| formula | system | theory | remark | log10(k_rev/s⁻¹) with zero-point energy correction at 125 °C | log10(k_rev/s⁻¹) with zero-point energy correction at 400 °C |
|---|---|---|---|---|---|
| regular Si-O bond near the interface of HfO2/nitrided SiO2 on Si(001) | 1.4 Å into the amorphous SiO2 from interface 2, the first interface of SiO2 with HfO2, total charge 0, reaction: Si-O + H2O → Si-OH + H-O | r2SCAN + transition-state theory with a kT/h prefactor | one path at one site in one model; not checked against measurements | 7.3 | 9.8 |
| O vacancy near the interface of SiO₂ on a Si₀.₇₅Ge₀.₂₅(001) layer strained to the Si lattice | 5.7 Å into the amorphous SiO2 from interface 1, total charge +1, reaction: Si-H-Si → Si-Si + H on a nearby anion | HISS + transition-state theory with a kT/h prefactor | one path at one site in one model; the products have a lower arrangement; not checked against measurements | -5.3 | 2.4 |
| a Ga dangling bond (backed by three As) near the interface of Al2O3 on In0.5Ga0.5As(110) | 1.2 Å into the In0.5Ga0.5As from interface 1, the upper (110) face of In0.5Ga0.5As against Al2O3, total charge -1, reaction: Ga-H + H in a bond of the channel → bare Ga + H2 | HISS + transition-state theory with a kT/h prefactor | one path at one site in one model; the atom ends bonded to another, not bare; the bonds that change differ from those named; not checked against measurements | 0.8 | 6.0 |
| oxygen vacancy near the interface of nitridation-treated SiO₂ on the polar surfaces of 4H-SiC | 2.3 Å into the amorphous SiO2 from interface 1, the Si face, (0001), of 4H-SiC against nitrided SiO2, total charge +1, reaction: Si-H-Si → Si-Si + H on a nearby anion | r2SCAN + transition-state theory with a kT/h prefactor | one path at one site in one model; a higher saddle may be missing; the products have a lower arrangement; not checked against measurements | -1.5 | 4.6 |
| a Ge dangling bond (backed by three Ge) near the interface of GeO2 on Ge(001) | 0.9 Å into the Ge from interface 1, total charge 0, reaction: Ge• + H2O → Ge-OH + H | RPBE + transition-state theory with a kT/h prefactor | one path at one site in one model; the bonds that change differ from those named; the released atom ends up bonded, not free; may include a change elsewhere in the stack; not checked against measurements | 10.9 | 12.0 |
| threefold-coordinated Si atom with one dangling bond and three Si neighbours, near the interface between HfO₂ and Si(001) | 0.6 Å into the Si from interface 1, the upper (001) face of Si against HfO2, total charge 0, reaction: Si• + NH3 → Si-NH2 + H | r2SCAN+rVV10 + transition-state theory with a kT/h prefactor | one path at one site in one model; the bonds that change differ from those named; the released atom ends up bonded, not free; the products have a lower arrangement; not checked against measurements | 4.3 | 8.1 |